Computed values

When tetragonal WCu8 [I4/mmm, no. 139] is calculated with vdW-DF-C09, the density of states within about 0.2 eV of the Fermi level is 0.554 states/eV per atom.
When WSi [P213] is calculated with r²SCAN, the lattice constant a is 4.863 Å, the density is 12.24 g/cm³, the mean distance to the nearest neighbour is 2.433 Å, the shortest distance from Si to its first shell of neighbours is 2.433 Å and the longest distance from Si to its first shell of neighbours is 3.001 Å.
We ran SG4 on tetragonal BaTa4C6 [P4/mmm, no. 123] and found that its computed band gap is 0.00 eV.
We ran GGA-PBEsol on tetragonal CaIr2In7 [I4/mmm, no. 139] and found that its volume is 22.3 Å³/atom.
When monoclinic HgSnZn2Te4 [C2/m, no. 12] is calculated with r²SCAN, the lattice constant a is 14.15 Å, the lattice constant b is 4.211 Å, the lattice constant c is 7.275 Å, the density is 7.475 g/cm³, the mean distance to the nearest neighbour is 2.880 Å and the β of the conventional cell is 100.1 °.
When MoCoGe [P63mc] (at 6 GPa) is calculated with mBEEF (remark: doubtful: it includes the strain energy of another functional's geometry), the enthalpy relative to the Pnma structure is 102.7 meV/atom.
When orthorhombic NbV2Si [Ama2, no. 40] is calculated with HISS+SOC, the computed band gap is 0.00 eV.
We ran r²SCAN on orthorhombic Zr3GeP [Cmcm, no. 63] and found that its volume is 20.1 Å³/atom.